Computed values

rhombohedral Te [R-3m] was studied in r2SCAN+D4, where its formation energy from the elements equals 0.07 eV atom⁻¹. When Te (amorphous) is measured, the formation enthalpy is 2.7 kcal/mol, or 0.117 eV/atom (298 K, amorphous precipitate).
RbKNaGaCl6 [P21] was studied in DFT (r2SCAN), where its formation energy from the elements equals -1.83 eV atom⁻¹.
Within hybrid DFT (HSE06), AgAuInGaO4 [P2/m] is found to have a formation energy from the elements of -1.13 eV atom⁻¹.
trigonal InAlWO6 [P321] was studied in r2SCAN+rVV10, where its formation energy from the elements equals -2.49 eV atom⁻¹.